According to optB86b-vdW, AgHf [P4/nmm, no. 129] has a magnetic moment of 0.00 μ_B/atom.

At the DFT-r2SCAN level, the (111) face of FeMnB$_{2}$ [Amm2, no. 38] shows a surface energy per unit area of 2.30 J m-2.

At the DFT-HSE06 level, CaSeO4 [I41/a] shows a calculated minimum direct energy gap of 5.83 eV.

At the DFT-r2SCAN level, Cu2CdGeTeS3 [Cm] shows a rigidity modulus of 27 GPa and an elastic modulus of 71 GPa.

According to DFT-HSE06, AlCdSbTe [R3m, no. 160] has a calculated minimum direct energy gap of 1.78 eV.

At the r2SCAN+DMFT at 600 K with U = 8 eV, paramagnetic level, IrSc$_{2}$O$_{6}$ [P321, no. 150] (u: 8.0, double counting: following, bands: r2scan, kelvin: 600) shows a maximum persistent local moment μ$_{loc}$ (one Cartesian component, paramagnetic DMFT) of 1.99 Bohr magnetons and a largest DMFT instantaneous local moment m$_{inst}$ along the spin quantisation axis of 2.376 Bohr magnetons.

According to DFT-r2SCAN, Sc4GeTe2 [I-42d] (remark: the magnetic order is undecided) has a magnetic moment of 0.00 μ_B/atom.

At the DFT-r2SCAN level, the (130) surface of CrMoO4 [Cmmm] shows a surface energy per unit area of 1.34 J m-2.